With DFT (PBEsol), we obtain for rhombohedral Li₃NbS₃Se (space group R3m, No. 160) a mass per unit volume of 2.162 g/cm^3, a mean nearest-neighbour distance of 2.363 Å, a lattice parameter a of 8.666 Å, a cell length c of 10.24 Å and a mean bond length between the Li site and its 4 nearest neighbours of 2.534 Å.